DFT results

1. Sr23Hf4RuO32 [Cmmm]: r2SCAN K<sub>0</sub> 95 GPa
2. CoNi<sub>47</sub>Ge<sub>16</sub> [#139]: r2SCAN K<sub>0</sub> 214 GPa
3. IrTe<sub>2</sub> [#164]: r2SCAN+D4 K<sub>0</sub> 62 GPa; vs experiment: bulk modulus = 132 GPa
4. BiOS [Cmce]: r2SCAN K<sub>0</sub> 91 GPa
5. MgCd<sub>8</sub>Zn<sub>23</sub>Te<sub>32</sub> [#111]: r2SCAN+rVV10 K<sub>0</sub> 49 GPa
6. Cu2BeGeTe4 [I-42m]: r2SCAN+rVV10 K<sub>0</sub> 59 GPa
7. CaLaMgNbO<sub>6</sub> [#7], spin-unpolarized: r2SCAN K<sub>0</sub> 152 GPa
8. Nb<sub>2</sub>VC<sub>2</sub> [#15]: r2SCAN K<sub>0</sub> 227 GPa